Calculated properties

H<sub>2</sub>O on O-precovered Mo(110) (half monolayer, threefold hollows, 2×1 periodicity), molecular adsorption, coverage 0.89 nm⁻² by r2SCAN+rVV10 -> adsorbate net charge from Bader analysis 0.05 e, Δφ upon adsorption -0.64 eV
SiH<sub>2</sub>N(C(CH<sub>3</sub>)(NCH<sub>3</sub>))(CH<sub>3</sub>) on Ru(10-15) by rev-vdW-DF2 (remark: some starts fell apart, so it may be short-lived) -> q<sub>ads</sub> (Bader) -0.28 e, work function shift on adsorption at 1 adsorbate per 1.35 nm² -0.69 eV, top harmonic vibrational frequency of the adsorbed species 3028 cm^-1